SnGe2O6 (space group C2/c), interstitial Cu by the study of a defect (r2SCAN, against HSE06's band edges) → ΔH_f of the defect at E_F = E_VBM + E_g/2 in its most favorable growth limit -0.74 eV, E_f(Cu_i) at E_F = E_VBM + E_g/2 with μ_Cu at its elemental value -0.74 eV
monoclinic KLaGeSe4 (space group No. 4), V_Se[0] center, Se-rich by r2SCAN+rVV10 → formation enthalpy 1.61 eV
LiNpSb2 (space group P4/nmm) by r2SCAN+rVV10 → magnetic moment per atom 0.00 Bohr magnetons per atom
orthorhombic YAlO3 (space group No. 62) by the study of doping limits (r2SCAN, against HSE06's band edges) → upper limit of the Fermi level under n-type doping, measured down from the CBM 1.705 eV, p-type Fermi-level pinning energy above the valence-band maximum 0.87 eV
cubic Sc6Os7Al16 (space group No. 225), (331) surface by r2SCAN+rVV10 → surface energy 2.14 J/m²
SiAsS (space group P-1) by r2SCANh → computed E_g 2.01 eV
triclinic HfZr4C4 (space group No. 2), (100) surface by r2SCAN meta-GGA → WF 3.41 eV
cubic DyBi (space group No. 225), H_i center by r2SCAN+rVV10 (remark: 4f moments left out) → binding energy of a single interstitial H atom -0.77 eV, relaxation volume of one H interstitial -0.6 Å^3, change in total magnetic moment of the cell on adding one H atom 0.00 μB
cubic V7Ga (space group No. 229) by r2SCAN meta-GGA → maximum on-site magnetic moment 1.23 μB, magnetization 0.00 T, Fermi-level spin polarization magnitude 0.00 %, energy change from FM to the most stable non-FM ordering -28.4 meV per magnetic atom
dolomite-type CaSn(BO3)2 by r2SCAN for the defects, against the other code's G0W0 band edges → Fermi-level limit for hole doping measured upward from the one-shot GW valence band top 2.13 eV, n-type doping limit below the G0W0 CBM 1.13 eV
tetragonal ScNb2Al4 (space group No. 139), (101) surface by GGA-PBEsol → WF 4.53 eV
triclinic Li7Mo12S16 (space group No. 1) by r2SCAN meta-GGA (remark: the magnetic order is undecided) → maximum on-site magnetic moment 0.15 μB, magnetization 0.01 T, Fermi-level spin polarization magnitude 25 %, energy change from FM to the most stable non-FM ordering 0.0 meV per magnetic atom
NaCu3Ru4O12 (space group Im-3), (100) surface by r2SCAN meta-GGA → r2SCAN-calculated oxygen adsorption energy ΔE_O 1.28 eV, r²SCAN adsorption energy of OOH 2.80 eV, r²SCAN adsorption energy difference ΔE_O − ΔE_OOH -1.52 eV
cubic LuTi7N8 (space group No. 225) by r2SCAN meta-GGA → mass density 6.52 g/cc, energy relative to the most stable decomposition products 54 meV/atom, cohesive energy per atom 6.62 eV atom⁻¹, DOS at E_F 0.41 per eV per atom
ThCr2Si2-type ScCo2Si2 by r2SCAN meta-GGA → bulk modulus B 172 GPa
orthorhombic CuNi3O4 (space group No. 65) by r2SCAN+U+rVV10 → mass density 6.86 g/cc, energy relative to the most stable decomposition products 44 meV/atom